DFT results

C diffusing interstitially in orthorhombic titanium disilicide (TiSi2) (Fddd) (parallel to [100], the direction of most rapid migration, axes a, b, c in order of increasing length) was studied in RPBE + harmonic transition-state theory on rescaled r²SCAN geometries and vibrations (remark: not checked against measurements; the barrier for three-dimensional diffusion is at rougher settings), where its log₁₀[D(100 °C)/(m² s⁻¹)] equals -18.6, its log₁₀[D(400 °C)/(m² s⁻¹)] equals -13.2, its log₁₀[D(800 °C)/(m² s⁻¹)] equals -10.7, its effective activation energy of diffusivity, −k_B d(ln D)/d(1/T), at 400 °C equals 0.90 eV and its log10 of the diffusion pre-exponential factor D_0 (m²/s) at 400 °C equals -6.5.
Within r²SCAN with HSE06 band edges, Mo(i) in elemental silicon (Si) (under the most favourable growth conditions for the dopant, Δμ_Mo = -1.41 eV relative to the elemental phase) (remark: a lower state may be missing; not checked against measurements) is found to have a formation energy E_f of the defect with charge +2 for a Fermi level at the top of the valence band of 3.33 eV, a formation energy E_f of the defect with charge +1 for a Fermi level at the top of the valence band of 3.33 eV, a formation energy E_f of the defect with charge 0 for a Fermi level at the top of the valence band of 3.70 eV, a formation energy E_f of the defect with charge -1 for a Fermi level at the top of the valence band of 4.88 eV, a formation energy E_f of the defect with charge -2 for a Fermi level at the top of the valence band of 6.57 eV and a defect formation energy at mid-gap of 3.70 eV.
Within r²SCAN+rVV10, the ligand transfer F* + SiCl2(CH3)2 → Cl* + SiFCl(CH3)2, which hands Cl to a top Al atom (originally bonded to 2 O and 2 F) on fluorinated alpha-Al2O3(0001), 10.2 F/nm² (lateral cell area of 1.37 nm²) (remark: the starting site has a lower form) is found to have a r(Cl-Al) at the TS, bond formed of 2.18 Å, a r(Si-F) at the TS, bond formed of 1.97 Å, a silicon-chlorine distance in the transition-state geometry, for the bond that breaks of 2.68 Å, a fluorine-aluminum distance in the transition-state geometry, for the bond that breaks of 1.76 Å and a lower-bound estimate of the imaginary harmonic frequency at the transition state of 129 cm-1.
Within rev-vdW-DF2, atomic Br adsorbed on Ru(0001), with a full layer of H in fcc hollows (coverage 0.99 per nm²) (remark: not checked against measurements; a bond of the surface opens) is found to have an adsorption energy, defined as E(adsorbate/surface) − E(surface) − E(free adsorbate) of -2.34 eV and an energy of adsorption from half an isolated Br2 molecule of -1.10 eV.